Pd3Cu (space group I4/mmm); r2SCAN; bulk elastic modulus: 178 GPa
Bi12TiO20 (space group I23); r2SCAN; bulk elastic modulus: 61 GPa
Na15Ba12PdAs16 (space group Cm); r²SCAN+rVV10; bulk elastic modulus: 35 GPa
Ra4TiAs4 (space group P-43n); r²SCAN+rVV10; bulk elastic modulus: 39 GPa
In3Se2S2 (space group C2/m); r²SCAN+rVV10; bulk elastic modulus: 48 GPa
Nb3ZnN (space group Cmcm); r2SCAN; bulk elastic modulus: 213 GPa
La5C2Br9 (space group P-1); r2SCAN; bulk elastic modulus: 31 GPa
Zr4CN3 (space group Pm-3m); r2SCAN; bulk elastic modulus: 256 GPa